Calculated properties

r2SCAN predicts that wurtzite Al0.75Sc0.25N with Ga on 8.33% of the cation sites (stress-free, one quasi-random Al32Sc12Ga4N48 cell, single domain) (remark: not checked against measurements) has a C11 of 327 GPa, a C12 of 145 GPa, a C13 of 125 GPa, a C33 of 257 GPa and a C44 of 103 GPa.
HISS gives F on O's site in amorphous In-Ga-Zn oxide (In:Ga:Zn = 1:1:4) (mean over sites) (remark: a learned potential made the glass; not checked against measurements; the sites that gave a value needn't be typical) a ΔE for filling V_O with ½F₂ (q = 0 → +1, E_F = E_CBM, negative if favorable) of -4.43 eV and a ΔE for filling V_O with ½F₂ (q = +2 → +1, E_F = E_CBM, negative if favorable) of -5.47 eV.